{"formula": "amorphous In-Ga-Zn oxide (In:Ga:Zn = 1:3:6)", "case": "H atom (neighbours Zn at 1.63 Å (which has 3 O), Zn at 1.79 Å (3 O); nearest O at 2.55 and 2.68 Å) at an O vacancy holding one H (charge -1; as H on metal; the missing O was bonded to 4 Zn; nearest metals Zn at 1.6 Å, Zn at 1.8 Å, Zn at 1.8 Å, Zn at 2.3 Å and Zn at 3.1 Å)", "xc": "LAK on r2SCAN geometries", "remark": "such values missed their lab check, which had only other elements; a learned potential made the glass; metals trap two of the electrons, and in HSE06 such forms are almost never as stable as charge +1", "C_Q(²H) [MHz]": 0.070, "electric field gradient asymmetry parameter": 0.30}
{"formula": "tantalum trialuminide", "sg": "I4/mmm", "case": "D022, uniaxial [100] tension under a fixed hydrostatic tension of 2 GPa, all other stress components relaxed, stress and strain taken as increments from the hydrostatic state", "xc": "RPBE", "true stress σ at a tensile strain of 1% [GPa]": 1.92, "true stress σ at a tensile strain of 2.5% [GPa]": 4.73, "true stress σ at a tensile strain of 5% [GPa]": 9.11, "true stress σ at a tensile strain of 7.5% [GPa]": 12.9, "true stress σ at a tensile strain of 10% [GPa]": 16.0, "true stress σ at a tensile strain of 12.5% [GPa]": 18.1}
{"formula": "second transition state (TS2) on the pathway in which OH⁻ attacks SiF3-OSiH3 (a cluster representing SiO2) in water and breaks its Si–O bond", "case": "1 further explicit water, etchant at 1 mol/L, associative path; at this point: Si-O breaks and H transfer", "xc": "ωB97M-V/SMD//B3LYP-D4", "bond order (Wiberg) of the Si–O linkage to the departing fragment": 0.12, "IAO atomic charge at the Si centre [e]": 2.09, "IAO atomic charge on the departing O atom [e]": -1.07}
{"formula": "diniobium nitride", "sg": "P-31m", "case": "substitutional antimony on the niobium site, rich limits from the elemental reference phases or the onset of spontaneous vacancy formation, neglecting secondary compound phases", "xc": "RPBE on r2SCAN geometries", "remark": "not checked against measurements", "defect formation energy of dissolved Sb, Nb-rich chemical potentials, bulk Sb reference [eV]": 3.68, "defect formation energy of dissolved Sb, N-rich chemical potentials, bulk Sb reference [eV]": 2.47}
{"formula": "clean W(110) surface", "case": "Al atom (bonded to O and 2 C, and to 2 W of the surface) of intact adsorbed AlMe2(OiPr), coverage = 0.88/nm2", "xc": "PBEsol ΔSCF on r2SCAN+rVV10 geometries", "remark": "not checked against measurements; at best metastable, as a reacted form is lower", "core-level Al 2p3/2 binding-energy shift (relative to Al bonded to O and 2 C in gaseous AlMe2(OiPr), after adding the adsorbate-free surface's work function) [eV]": -1.75}
{"formula": "near-interfacial O_i defect in an a-Al2O3/a-In3GaZn2O8 stack", "case": "6.2 Å from interface 2 inside amorphous In3GaZn2O8, coordinated by 1 In + 2 O in the +2 charge state and by 2 In + 1 Zn in the -2 state", "xc": "HSE06", "remark": "one site in one model; the defect moves or rebonds away from this site; its depth differs with its charge; this method missed its lab check", "disproportionation energy U_eff for 2 D^q → D^(q+1) + D^(q−1), q = 0 [eV]": 0.98}
{"formula": "rhombohedral perovskite LAO", "case": "substitutional cobalt on the aluminum site, most favourable atomic arrangement for each defect charge", "xc": "r²SCAN", "remark": "rough, as the host's stress is far from linear; the supercell may bias an open shell's anisotropy; not checked against measurements", "sensitivity of the defect formation energy to biaxial tensile strain in the (001) plane, charge state -1, electron chemical potential at the VBM [meV/%]": -190, "slope of defect formation energy vs. tensile strain, uniaxial stress along [100], charge -1, Fermi level at the valence band edge [meV/%]": -43}
{"formula": "Ru(0001), with a quarter layer of O in hcp hollows (2×2)", "case": "band of the symmetric C-H stretch of CH3 bonded to Ru (one mode per cell) at the reacting site after the step InMe3 → InMe2* + Me*, 1.0 nm² cell", "xc": "rev-vdW-DF2", "remark": "not checked against measurements; the product may have lower forms", "infrared band strength per cell for out-of-plane polarisation [km/mol]": 14}
{"formula": "AlN(10-10) with 1 ML of NH2 on Al and 1 ML of H on N (1 ML = one per top-layer atom of that element)", "case": "surface N atom (bonded to 2 H and Al, and to B of the adsorbate; donating 2 H bonds to N; 0.1 Å above the adsorbate-free surface's top heavy atom) beside intact adsorbed BCl3, coverage = 1.08/nm2", "xc": "HSE06 ΔSCF on r2SCAN+rVV10 geometries", "remark": "its lab check passed, but had no case like this", "E_B(N 1s) (adsorbate-free surface E_vac = 0, calibrated to one experimental line) [eV]": 403.81, "nitrogen 1s core-electron binding energy shift (ΔCEBE) from the same level in the substrate [eV]": 2.87}
{"formula": "freestanding Al2O3 thin film with (001) surfaces and 6 cation layers derived from the bulk θ structure (C2/m)", "case": "2 O sites per face occupied by NH, per 34 Å² cell, 2×1 supercell, hkl referred to 11.8 × 2.9 × 5.6 Å", "xc": "one-shot HSE06 on r2SCAN+rVV10 orbitals and geometries", "remark": "not checked against measurements", "surface functionalization energy per O replaced by NH (from the bare film, reactant NH3, byproduct H2O, negative if downhill) [eV]": 0.642}
{"formula": "otherwise adsorbate-free InP(110) surface", "case": "reaction C2H5* + H* → C2H6(g) (recombinative desorption) at two top atoms that face each other across a trough (In-C2H5 and P-H), surface supercell of 1.47 nm²", "xc": "transition-state theory on ωB97M-V//r2SCAN+rVV10", "remark": "r2SCAN+rVV10 missed its lab check on barriers", "log10[k(400 °C)/s⁻¹]": 2.9, "log10[k(550 °C)/s⁻¹]": 4.7, "log10[k(700 °C)/s⁻¹]": 5.9}
{"formula": "Ti at the coincidence interface of Rh(111) with TiN(001)", "case": "one solute atom per 1.00 nm², matched at 16:11 surface cells, rotated by 4.3°, TiN strained by 2.4% and -0.8%", "xc": "r²SCAN", "remark": "this method missed its lab check; an idealized interface, with no sites tried inside the TiN; the host has moments that may be an artifact", "Rice-Wang change in cleavage work per impurity atom (negative when embrittling), impurity left on the TiN side of the cleaved interface [eV]": 4.89, "solute-induced change in the work of separation per unit area, with the solute left on the TiN fracture surface [J m⁻²]": 0.78}
{"formula": "Al4Sb3As", "sg": "P-43m", "case": "substitutional manganese on the aluminum site, ordered alloy", "xc": "DD-RSH-CAM", "d_min(Mn–As), q = 0 [Å]": 2.55, "displacement of Mn from the lattice site in charge state 0 [Å]": 0.16, "d_min(Mn–As), q = -1 [Å]": 2.58, "displacement of Mn from the lattice site in charge state -1 [Å]": 0.10}
{"formula": "Ge(110), with one H on each top Ge atom", "case": "etch step (*Ge)(*GeH)2GeH + NH3(g) → (*GeH)2GeH(NH2) + *GeH (NH3 breaking the Ge-Ge back bond), 1.36 nm² cell", "xc": "r2SCAN+rVV10", "remark": "its k-points omit Γ, so the gap may be too wide", "E_HOMO − E_vac of the slab before reaction [eV]": -4.97, "lowest unoccupied level of the slab relative to the vacuum level before reaction [eV]": -2.84}
{"formula": "Ru(CH2CHCH2)2 + SiH2Cl2 → Ru(CH2CHCH2)2(SiH2Cl)Cl (gas phase, oxidative addition)", "xc": "transition-state theory with Eckart tunneling on ωB97M-V//ωB97X-D3(BJ)", "remark": "this method missed its lab check on rates; overstated, as the saddle lies below the reactants; may be far slower at low pressure", "log10 of the per-collision reaction probability at 100 °C in the high-pressure limit": -0.4, "log10 of the per-collision reaction probability at 200 °C in the high-pressure limit": -1.5, "log10 of the per-collision reaction probability at 300 °C in the high-pressure limit": -2.4, "log10 of the per-collision reaction probability at 400 °C in the high-pressure limit": -3.0}
{"formula": "bare Ni(111) surface", "case": "ordered monolayer of the thiol C11H25NS (R-SH → RS* + ½ H2, R = 11-aminoundecyl), 3.85 molecules/nm², 1 per cell", "xc": "BEEF-vdW on rev-vdW-DF2 geometries", "remark": "not checked against measurements", "ΔE_rxn per molecule (vs uncoated surface + gas, negative if favourable) [eV]": -1.95, "bare-surface work function Φ_0 [eV]": 5.28}